r²SCAN+rVV10 gives an electron trapped by its own lattice distortion in In2AsP [P-4m2] (remark: no self-trapped carrier was found) a polaron stabilization energy of 0.00 eV. r2SCAN gives a small hole polaron in rhombohedral dysprosium oxyfluoride a polaron stabilization energy of 0.93 eV, a trap level above the valence band edge of 2.67 eV, a strain energy of the distorted lattice of 1.74 eV and a hopping barrier of 0.15 eV. r2SCAN gives a self-trapped hole in Ca4Nb2O9 [P21/c] a polaron stabilization energy of 1.05 eV, a trap level above the valence band edge of 2.44 eV and a strain energy of the distorted lattice of 1.39 eV. r2SCAN gives a small hole polaron in strontium selenate [P2_1/c] a polaron stabilization energy of 1.01 eV, a trap level above the valence band edge of 2.79 eV and a strain energy of the distorted lattice of 1.78 eV. r2SCAN predicts that an electron trapped by its own lattice distortion in spinel ZnSc2S4 (remark: no self-trapped carrier was found) has a polaron stabilization energy of 0.00 eV. r2SCAN gives an electron trapped by its own lattice distortion in BaPd2S4 [P2_1/m] (remark: no self-trapped carrier was found) a polaron stabilization energy of 0.00 eV. r2SCAN gives a self-trapped electron in GaAl3N4 [Cm] (remark: no self-trapped carrier was found) a polaron stabilization energy of 0.00 eV. r2SCAN predicts that a small hole polaron in SrSnSi3O9 [P-6c2] has a polaron stabilization energy of 0.76 eV, a trap level above the valence band edge of 2.11 eV, a strain energy of the distorted lattice of 1.35 eV and a hopping barrier of 0.22 eV. r2SCAN gives an electron trapped by its own lattice distortion in MgCdSi2P4 [I-4] (remark: no self-trapped carrier was found) a polaron stabilization energy of 0.00 eV. r²SCAN+rVV10 predicts that an electron trapped by its own lattice distortion in Cd5TeS4 [I-4m2] (remark: no self-trapped carrier was found) has a polaron stabilization energy of 0.00 eV. r2SCAN predicts that a small hole polaron in CsRb2CdH5 [I4/mcm] has a polaron stabilization energy of 0.23 eV, a trap level above the valence band edge of 0.93 eV and a strain energy of the distorted lattice of 0.70 eV. r2SCAN gives a small hole polaron in Hg2P2O7·2H2O [P-1] a polaron stabilization energy of 0.68 eV, a trap level above the valence band edge of 1.87 eV, a strain energy of the distorted lattice of 1.19 eV and a hopping barrier of 0.30 eV. r2SCAN gives a small hole polaron in Be2Ge2As3P [C2] (remark: no self-trapped carrier was found) a polaron stabilization energy of 0.00 eV. r²SCAN+rVV10 gives a small hole polaron in Zn3Te2Se [Cc] (remark: no self-trapped carrier was found) a polaron stabilization energy of 0.00 eV. r2SCAN gives an electron trapped by its own lattice distortion in pseudowollastonite-type strontium metasilicate (remark: no self-trapped carrier was found) a polaron stabilization energy of 0.00 eV. r2SCAN gives an electron trapped by its own lattice distortion in strontium lutetium oxide [Pnma] (remark: no self-trapped carrier was found) a polaron stabilization energy of 0.00 eV.